First-principles data

crystal & symmetry & functional & result & measured \\
\hline
tetragonal AgInSnSe$_{4}$ & I$\bar{4}$, #82 & HSE06+D3 & theoretical least direct gap 1.58 eV; theoretical band gap with spin-orbit coupling 1.46 eV; density 5.84 g/cm³; energy above competing phases 8 meV/atom & AgInSnSe4 (tetragonal): band gap 0.94 eV \\
orthorhombic CaAu$_{3}$Sn$_{2}$ & Pnma, #62 & r²SCAN & shear modulus 21 GPa; Young's modulus 58 GPa & - \\